TiSi₂O₆ [C222, #21], (001) biaxial strain, ε = +1.5%; r2SCAN meta-GGA (remark: doubtful); electron effective mass: 2.94 electron masses
CuInPI [I2₁2₁2₁, #24]; DFT (PBE) (remark: doubtful: the gap is so narrow that the bands may be inverted); electron effective mass: 0.06 electron masses
magnesium metagermanate [R32, #155], +1.6% biaxial strain parallel to (112̄0), zero out-of-plane strain; r2SCAN meta-GGA; electron effective mass: 0.32 electron masses
tetragonal GeS2 [I-42d], -1.5% biaxial strain in the (110) plane; PBE+D3(BJ); electron effective mass: 0.69 electron masses
Cs4WTeO6 [P3]; DFT (PBE) (remark: doubtful); electron effective mass: 3.35 electron masses
Li₅PS₄Cl₂ [Amm2, #38], ε_[010] = +1.5%, uniaxial; DFT (PBE); electron effective mass: 1.26 electron masses
MoSeTe [P-6m2]; optB88-vdW; electron effective mass: 0.71 electron masses
Bi2Al4O9 [Pbam], +2% uniaxial strain along [010], other dimensions held; DFT (PBE); electron effective mass: 0.60 electron masses
LaYSc2O6 [P-3m1]; DFT (PBEsol); electron effective mass: 0.94 electron masses
ScPO4 [I-4]; DFT (PBEsol) (remark: doubtful); electron effective mass: 5.46 electron masses
Ti₂N₂O [Imm2, #44], cell parameters taken from Ge₂N₂O; r2SCAN meta-GGA; electron effective mass: 0.61 electron masses
HgGaAlO4 [R3m], +1.5% shear strain between [11-20] and [0001]; DFT (PBEsol) (remark: doubtful: the cells may differ in a second way, such as a distortion that only some of them made, so their differences needn't come from the stated change); electron effective mass: 0.30 electron masses
Ga7PAs6 [R3m], -2.4% biaxial strain in the (0001) plane; DFT (PBE); electron effective mass: 0.04 electron masses
LaTiNO₂ [Pmma, #51]; RPBE; electron effective mass: 0.47 electron masses
CdSn₂O₃ [C2/m, #12], ε_[010] = -1.2%, uniaxial; DFT (PBE); electron effective mass: 0.41 electron masses
GeSi₃O₈ [C2, #5]; optB88-vdW; electron effective mass: 0.57 electron masses